Computed values

When a N vacancy defect in C6H3N2SBr [P-1, triclinic] (site multiplicity 2, Wyckoff letter i, coordinates 0.31, 0.73, 0.94) is calculated with r2SCAN+rVV10 with HSE06 band edges, the zero-phonon line for hole capture in charge state -1 is 2.56 eV, the relaxation energy for hole capture in charge state -1 is 0.22 eV, the average phonon energy ⟨ħω⟩ for hole trapping at a defect of charge -1 is 83 meV, the crossing-point barrier for nonradiative multiphonon hole capture by the center in charge state -1 is 6.20 eV, the peak emission energy Eem for hole capture at charge -1 (if radiative) is 2.34 eV and the PL FWHM (300 K, hole capture, initial charge -1) is 0.33 eV.